Calculated properties

## rhombohedral lanthanum aluminum oxide (R-3c, rhombohedral), lanthanum-site calcium (CaLa), net magnetization 1 μB (q = 0), 0 μB (q = -1)
DD-r2SCAN results
trap level Et − Ev (0/−1): 0.68 eV
trap depth Ec − Et (0/−1): 5.57 eV

## amorphous InZnO_x (In/Zn = 5/1), O atom (neighbours In at 2.08 Å (which has 4 O), In at 2.22 Å (6 O), In at 2.35 Å (6 O), In at 2.35 Å (6 O); 3.2 Å from the defect) at an O vacancy holding one H (charge 0; as H on metal; the missing O was bonded to 3 In; nearest metals In at 2.1 Å, In at 2.1 Å, In at 2.2 Å, In at 3.1 Å and Zn at 3.5 Å)
HSE06 on r2SCAN geometries results
remark: a learned potential made the glass; the structure isn't a minimum in HSE06; it may ionize in a larger cell; this form is never the stable one in HSE06
l = 0 component of the spin population in the atom's PAW augmentation sphere: 0.005 electrons
p-projected spin density integrated over the atomic PAW sphere: 0.063 electrons

## monoclinic zirconium oxide (P2_1/c, monoclinic), complex of zirconium-site niobium and zirconium-site strontium (NbZr–SrZr), charge-state-specific ground-state geometry
hybrid DFT (HSE06) results
remark: the pair may not be bound; the supercell may bias an open shell's anisotropy; not checked against measurements
ΔE^f (q = -3, EF = Ev, hydrostatic, ΔV/V0 = -1.5%): 297 meV
ΔE^f (q = -3, EF = Ev, hydrostatic, ΔV/V0 = +1.5%): -264 meV
strain-induced shift in formation energy under +2% in-plane biaxial strain on (001), q = -3, EF = E_VBM: -687 meV
strain-induced shift in formation energy for charge state q = -3 with EF at the valence band maximum, uniaxial stress along [100], ε = -1%: 189 meV
strain-induced shift in formation energy for charge state q = -3 with EF at the valence band maximum, uniaxial stress along [100], ε = +1%: -191 meV

## zinc-blende aluminium arsenide, aluminum-site manganese (MnAl), charge-state-specific ground-state geometry
hybrid DFT (HSE06) results
remark: not checked against measurements
ΔE^f (q = +1, EF = Ev, hydrostatic, ΔV/V0 = -1.5%): 27 meV
ΔE^f (q = +1, EF = Ev, hydrostatic, ΔV/V0 = +1.5%): -27 meV
ΔEf at -2% biaxial strain in the (001) plane, lowest-energy defect orientation, q = +1, EF = E_VBM: -60 meV
formation enthalpy change of the defect in charge state +1 with uniaxial loading along [110] to +1% strain, preferred orientation, Fermi energy at the valence-band edge: -26 meV

## surface reaction CH3NH* → CH3N* + H* over θ-CuAl2(101) (Al/Cu termination)
optB88-vdW//rev-vdW-DF2 results
remark: not checked against measurements
reaction energy for separately adsorbed reactants and products: -0.02 eV

## an SnS-type monolayer of PbSnS2 (Sn and S above, Pb and S below), second-lowest form kept from a search in a 2×2 cell, on the polar form's lattice, space group Cmm2
r2SCAN+rVV10 results
remark: not checked against measurements; only roughly relaxed, and may have returned to the polar or another known form
energy referenced to the polar state: 8.00 meV per 4-atom cell
magnitude of the electrostatic potential step across it: 0.88 V
distance between the top and bottom atomic planes: 2.89 angstrom

## cristobalite-like germanium(IV) selenide (I-42d, tetragonal), germanium-site niobium (NbGe)
DD-RSH-CAM results
r_min(Nb–Se), charge state q = +1: 2.40 angstrom
magnitude of the Nb displacement from its lattice site for defect charge +1: 0.03 angstrom
r_min(Nb–Se), charge state q = 0: 2.43 angstrom
magnitude of the Nb displacement from its lattice site for defect charge 0: 0.01 angstrom
r_min(Nb–Se), charge state q = -2: 2.47 angstrom
magnitude of the Nb displacement from its lattice site for defect charge -2: 0.34 angstrom

## pristine Al(111), ordered monolayer of the alkyne C20H38 (R-C≡CH → RCC* + ½ H2, R = octadecyl)
optB88-vdW on rev-vdW-DF2 geometries results
remark: not checked against measurements; a thicker slab binds a little more weakly; a small difference, which magnifies errors
differential reaction energy per molecule from 3.63 to 4.15 molecules/nm² (negative = favorable): -3.0 eV
differential reaction energy per molecule from 4.15 to 4.84 molecules/nm² (negative = favorable): -2.1 eV

## polar Pca2₁ ZrO2 with cation-site fractions of 6.25% Ca and 6.25% W, no applied stress, one quasirandom Zr28Ca2W2O64 supercell, single-domain homogeneous reversal by way of the T phase (P4_2/nmc)
DFT (PBEsol) results
remark: the same calculation in r2SCAN+rVV10 missed its lab check; real films switch at far lower fields
intrinsic coercive field from the maximum slope of the switching path, forward: 6.6 MV/cm
intrinsic coercive field from max. dE/dP along the path, backward switching: 8.2 MV/cm

## gas-phase dissociation FeCpMe(CO)2 → FeCp(CO)2 + CH3
PBE0-D3(BJ)//ωB97X-D3(BJ) results
remark: not checked against measurements
bond cleavage energy at 0 K: 1.68 eV

## Ti5Si3 (P63/mcm), Ir on Si's site, rich limits set by the pure elements or spontaneous vacancies, ignoring other compounds
RPBE on r2SCAN geometries results
remark: not checked against measurements
solution energy of Ir under Ti-rich conditions, relative to bulk Ir: -1.27 eV
solution energy of Ir under Si-rich conditions, relative to bulk Ir: 0.74 eV

## initially bare 4H-SiC(11-20) after adsorption of 7.5 HBr per nm², removal of one surface atom as CBr4(g), lateral cell area of 1.07 nm²
RPBE//r2SCAN+rVV10 results
remark: not checked against measurements; an upper bound
removal energy at the easiest site found, with any ligands taken from the surface: 7.80 eV

## rutile TiO2 (P42/mnm), W on Ti's site, charge 0, spin 1, about Cs symmetry, nucleus: Ti with 6 O at 1.93 to 2.00 Å, 3.56 Å from the atom with the most spin
PBEsol on HSE06 geometries results
remark: hardly checked against measurements for such a metal; the orbital term is left out, and may be large
dipolar hyperfine constant T for ⁴⁷Ti (A∥ = a_iso + 2T): 0.30 MHz

## Cu replacing Si at the coincidence interface between tetragonal MoSi2 (110) and body-centred cubic Ta (110), occupying the Si lattice site 1.2 Å from the boundary plane, 1.06 nm² of interface per impurity atom, 3:7 surface cell coincidence, in-plane misorientation 24.7°, Ta slab strained by 1.4% and -3.1%
DFT (r2SCAN) results
remark: not checked against measurements; an idealized interface, with no sites tried inside the Ta
segregation energy E_seg (zero: solute substituting in bulk MoSi2, negative: bound): 0.14 eV

## the reaction CHNH* → CNH* + H* on Al/Ru-terminated RuAl(110)
r2SCAN+rVV10//rev-vdW-DF2 results
remark: not checked against measurements; the slab's lower magnetic state isn't used
reaction energy for separately adsorbed reactants and products: -0.06 eV

## wurtzite gallium(III) nitride, complex of nitrogen-site oxygen and an interstitial hydrogen atom (O_{N}–H_{i}), total spin moment of 0 μB in the +2 charge state and 1 μB in the +1 charge state, with a metastable structure in the +2 charge state
hybrid DFT (HSE06) results
remark: one charge is never the lowest (negative U); the pair isn't bound at some charges; such values missed their lab check
relaxation energy in charge state +2, from the equilibrium geometry of charge state +1: 1.13 eV
Huang–Rhys S of the final charge state +2 after a vertical transition at the geometry of charge state +1: 41
effective phonon energy at charge +2, +2/+1 configuration coordinate: 25 meV
effective phonon energy at charge +1, +2/+1 configuration coordinate: 25 meV
free-to-bound emission linewidth at 0 K (hole capture in charge state +1): 0.44 eV

## polar orthorhombic (Pca21) Hf0.5Zr0.5O2 with uncompensated vacancies on 3.12% of the O sites, clamped to the polar phase's (111) plane at +2% biaxial strain, in its own lowest orientation, one quasi-random Hf16Zr16O62 cell
r2SCAN+rVV10 results
average QTAIM atomic charge of Hf: 2.72 e
average QTAIM atomic charge of Zr: 2.55 e
average QTAIM atomic charge of O: -1.36 e

## non-crystalline In–Ga–Zn oxide with [In]:[Ga]:[Zn] = 1:3:6, O atom (bonded to 1 Ga and 2 Zn at 1.81 to 1.97 Å) (the higher in coupling of 2 such), quenched sample no. 8, free of defects
r2SCAN with semicore states results
remark: such values missed their lab check; a learned potential made the glass
oxygen-17 quadrupolar coupling C_Q: 4.59 MHz

## O at an interstitial site in amorphous Ga-Zn oxide (Ga:Zn = 1:2 at. ratio), site hosting a peroxide anion at net defect charge 0, cation–O distances 1.89 Å (Ga) and 1.98 Å (Zn) for one atom, 1.96 and 1.98 Å (both Zn) for the other
HISS results
remark: a learned potential made the glass; not checked against measurements, and a related check on crystals missed; a single hole may be bound too weakly; one site in one model; includes a lasting rearrangement of the glass; a lower form of another sort isn't counted
trap depth Ec − Et (−1/−2): 2.32 eV
trap level Et − Ev (−1/−2): 1.50 eV

## amorphous InGaO_x (In/Ga = 1/1), In atom (bonded to 6 O; 2.24 Å from the defect) at an O vacancy (charge +2; the missing O was bonded to 4 In; nearest metals In at 2.1 Å, In at 2.2 Å, In at 2.2 Å, In at 2.2 Å and Ga at 3.4 Å)
HSE06 on r2SCAN geometries results
remark: such values missed their lab check, which had only other elements; a learned potential made the glass
¹¹⁵In NMR quadrupolar coupling parameter C_Q: -164 MHz

## β-Si3N4(10-10) with 4.5 NH2 and 4.5 NH per nm², etch step (*N)3SiF + HF(g) → (*N)2SiF2 + *NH (HF breaking the Si-N back bond, with a neighbouring group of the surface as the proton's relay), 1.32 nm² cell
HSE06-D3(BJ)//r2SCAN+rVV10 results
remark: r2SCAN+rVV10 missed its lab check on barriers
barrier height ΔE‡ above the adsorbed pre-reaction complex: 2.19 eV
barrier height relative to the separated reactants: 1.28 eV
Ea,rev: 1.54 eV

## near-interfacial Si_i defect in a SiO2/Si3N4 stack, 2.4 Å into the amorphous Si3N4 from interface 1, bonded to 2 N + 1 O + 1 Si at charge +2, bonded to 2 N + 1 Si at charge -2, Fermi level at the VBM of amorphous Si3N4, against Si
HISS results
remark: one site in one model; not checked against measurements
ΔEf, charge state +2: -1.53 eV

## amorphous In-Ga-Zn oxide (In:Ga:Zn = 1:1:2), O atom (bonded to 2 In and 2 Zn; 3.13 Å from the defect) at interstitial H (charge -1; as H on metal; nearest metals Zn at 1.8 Å, Zn at 1.8 Å, Zn at 2.5 Å, Zn at 2.7 Å and In at 3.0 Å)
HSE06 on r2SCAN geometries results
remark: such values missed their lab check; a learned potential made the glass; usually not the lowest form at this charge
oxygen-17 quadrupolar coupling C_Q: 1.99 MHz

## non-crystalline In–Ga–Zn oxide with [In]:[Ga]:[Zn] = 4:1:1, O atom (of a hydroxyl; neighbours In at 2.20 Å (which has 6 O), In at 2.32 Å (6 O); H at 0.980 Å; 0.98 Å from the defect) at interstitial H (charge -1; as a hydroxyl; nearest metals In at 2.5 Å, In at 2.7 Å, In at 2.8 Å, In at 3.2 Å and In at 3.3 Å)
LAK on r2SCAN geometries results
remark: such values missed their lab check; a learned potential made the glass; metals trap two of the electrons, and in HSE06 such forms are almost never as stable as charge +1; includes a lasting rearrangement of the glass
oxygen-17 quadrupolar coupling C_Q: 6.02 MHz
ηQ: 0.76